r²SCAN on r²SCAN+rVV10 geometries gives the reaction Si-H + H2 → Si-H + H2 of one molecule with one Si-H bond in hydrogenated amorphous silicon carbide (SiC:H) with 42% H (modelled as Si40C44H60) (at one 1.5 Å bond picked for a low product, with the attacked Si bonded to 1 H and 3 C, and the leaving H to 1 Si) (remark: not checked against measurements; the glass is a bond-switching model) a ΔE(free molecule + empty glass → pre-reaction complex) of 0.01 eV.
r²SCAN+rVV10 gives the reaction Si-CH3 + H2O → Si-OH + CH4 of one molecule with one Si-CH3 bond in low-k organosilicate glass (SiCOH) with a 2:3 CH3:Si ratio (Si27C18O45H54 supercell) (at one 1.83 Å bond picked for a low transition state, with the attacked Si bonded to 3 O and 1 C, and the leaving C to 3 H and 1 Si at angles of 111°, 111° and 111° to the bond) (remark: not checked against measurements; the glass is a bond-switching model) a ΔE(free molecule + empty glass → pre-reaction complex) of -0.41 eV.
r²SCAN on r²SCAN+rVV10 geometries gives the reaction Si-O + NH3 → Si-NH2 + H-O of one molecule with one Si-O bond in amorphous Si36O75H6 cell representing SiO2 with one OH per six silicon atoms (at one 1.62 Å bond picked as typical, with the attacked Si bonded to 4 O, and the leaving O to 2 Si at an angle of 137° to the bond) (remark: not checked against measurements; the glass is a bond-switching model) a ΔE(free molecule + empty glass → pre-reaction complex) of 0.04 eV.
r²SCAN on r²SCAN+rVV10 geometries gives the reaction La-O + H2O → La-OH + H-O of one molecule with one La-O bond in amorphous LaAlO3 network (at one 2.5 Å bond picked for a low transition state, with the attacked La bonded to 6 O, and the leaving O to 1 Al and 3 La at angles of 91°, 111° and 141° to the bond) (remark: not checked against measurements; a learned potential made the glass; other bonds change too; the search is unsure in glasses with a metal) a ΔE(free molecule + empty glass → pre-reaction complex) of -0.68 eV.
PBE0-D3(BJ) on r²SCAN+rVV10 geometries gives the reaction Si-CH3 + HCl → Si-Cl + CH4 of one molecule with one Si-CH3 bond in amorphous SiCN:H with a hydrogen content of 39 at.% (simulation cell Si36N22C28H54) (at one 1.87 Å bond picked as typical, with the attacked Si bonded to 4 C, and the leaving C to 3 H and 1 Si at angles of 111°, 111° and 112° to the bond) (remark: not checked against measurements; the glass is a bond-switching model) a ΔE(free molecule + empty glass → pre-reaction complex) of -0.62 eV.
rev-vdW-DF2 on r²SCAN+rVV10 geometries predicts that the reaction Ti-O + H2O → Ti-OH + H-O of one molecule with one Ti-O bond in amorphous SrTiO3 network (at one 1.76 Å bond picked for a low transition state, with the attacked Ti bonded to 5 O, and the leaving O to 1 Ti and 2 Sr at angles of 96° and 141° to the bond) (remark: not checked against measurements; a learned potential made the glass; other bonds change too; the search is unsure in glasses with a metal) has a ΔE(free molecule + empty glass → pre-reaction complex) of -0.43 eV.
rev-vdW-DF2 on r²SCAN+rVV10 geometries predicts that the reaction Si-O + NH3 → Si-NH2 + H-O of one molecule with one Si-O bond in amorphous Al2SiO5 network (at one 1.66 Å bond picked as typical, with the attacked Si bonded to 4 O, and the leaving O to 1 Si and 2 Al at angles of 106° and 116° to the bond) (remark: not checked against measurements; a learned potential made the glass; other bonds change too; the search is unsure in glasses with a metal) has a ΔE(free molecule + empty glass → pre-reaction complex) of -0.55 eV.
r²SCAN+rVV10 predicts that the reaction Si-O + H2O → Si-OH + H-O of one molecule with one Si-O bond in non-crystalline silicon oxycarbide containing 9 atom % C but no H (simulation cell Si42C10O64) (at one 1.63 Å bond picked as typical, with the attacked Si bonded to 4 O, and the leaving O to 2 Si at an angle of 134° to the bond) (remark: not checked against measurements; the glass is a bond-switching model) has a ΔE(free molecule + empty glass → pre-reaction complex) of -0.20 eV.
r²SCAN+rVV10 gives the reaction Si-O + HF → Si-F + H-O of one molecule with one Si-O bond in amorphous SiO2 network (at one 1.62 Å bond picked as typical, with the attacked Si bonded to 4 O, and the leaving O to 2 Si at an angle of 128° to the bond) (remark: not checked against measurements; a learned potential made the glass) a ΔE(free molecule + empty glass → pre-reaction complex) of -0.40 eV.
rev-vdW-DF2 on r²SCAN+rVV10 geometries gives the reaction Si-O + NH3 → Si-NH2 + H-O of one molecule with one Si-O bond in amorphous Si2N2O network (at one 1.61 Å bond picked as typical, with the attacked Si bonded to 1 O and 3 N, and the leaving O to 2 Si at an angle of 163° to the bond) (remark: not checked against measurements; a learned potential made the glass; other bonds change too) a ΔE(free molecule + empty glass → pre-reaction complex) of -0.60 eV.
r²SCAN on r²SCAN+rVV10 geometries gives the reaction Si-O + NH3 → Si-NH2 + H-O of one molecule with one Si-O bond in organosilica glass (SiCOH) with Si:CH3 = 3:1 (model composition Si30C10O55H30) (at one 1.62 Å bond picked as typical, with the attacked Si bonded to 4 O, and the leaving O to 2 Si at an angle of 137° to the bond) (remark: not checked against measurements; the glass is a bond-switching model) a ΔE(free molecule + empty glass → pre-reaction complex) of -0.11 eV.
PBE0-D3(BJ) on r²SCAN+rVV10 geometries predicts that the reaction Si-O + H2 → Si-H + H-O of one molecule with one Si-O bond in organosilicate glass (SiCOH) with 25% of the bridging O atoms replaced by CH2 (Si32C16O48H32 supercell) (at one 1.63 Å bond picked for a low transition state, with the attacked Si bonded to 3 O and 1 C, and the leaving O to 2 Si at an angle of 127° to the bond) (remark: not checked against measurements; the glass is a bond-switching model) has a ΔE(free molecule + empty glass → pre-reaction complex) of -0.09 eV.
r²SCAN+rVV10 predicts that the reaction Si-Si + H2O → Si-OH + H-Si of one molecule with one Si-Si bond in amorphous hydrogenated silicon-rich nitride (SiN:H) with 13 atomic percent hydrogen (simulation cell Si52N56H16) (at one 2.34 Å bond picked as typical, with the attacked Si bonded to 3 N and 1 Si, and the leaving Si to 2 N and 2 Si at angles of 98°, 118° and 121° to the bond) (remark: not checked against measurements; the glass is a bond-switching model) has a ΔE(free molecule + empty glass → pre-reaction complex) of 0.65 eV.
rev-vdW-DF2 on r²SCAN+rVV10 geometries predicts that the reaction Si-H + HF → Si-F + H2 of one molecule with one Si-H bond in SiN:H (amorphous, H content 20 at.%, model Si44N62H26) (at one 1.47 Å bond picked as typical, with the attacked Si bonded to H at 1.47, N at 1.74, N at 1.75 and N at 1.77 Å, and the leaving H to 1 Si) (remark: not checked against measurements; the glass is a bond-switching model) has a ΔE(free molecule + empty glass → pre-reaction complex) of -0.71 eV.
rev-vdW-DF2 on r²SCAN+rVV10 geometries gives the reaction Na-O + H2O → Na-OH + H-O of one molecule with one Na-O bond in amorphous Na2Si2O5 (at one 2.33 Å bond picked as typical, with the attacked Na bonded to 5 O, and the leaving O to 1 Si and 3 Na at angles of 94°, 101° and 113° to the bond) (remark: not checked against measurements; a learned potential made the glass; other bonds change too; the search is unsure in glasses with a metal) a ΔE(free molecule + empty glass → pre-reaction complex) of -0.63 eV.
r²SCAN on r²SCAN+rVV10 geometries predicts that the reaction P=O + HF → P(F)-OH of one molecule with one P=O bond in borophosphosilicate glass with three B and two P to 14 Si (modelled as Si28B6P4O75) (at one 1.46 Å bond picked for a low transition state and for a low product, with the attacked P bonded to 4 O, and the double bond's O to 1 P) (remark: not checked against measurements; the glass is a bond-switching model) has a ΔE(free molecule + empty glass → pre-reaction complex) of -0.39 eV.